formula	symmetry	theory	specific surface energy [J/m^2]
antimony pentachloride (101̄0) surface	P6₃/mmc	r²SCAN+rVV10	0.08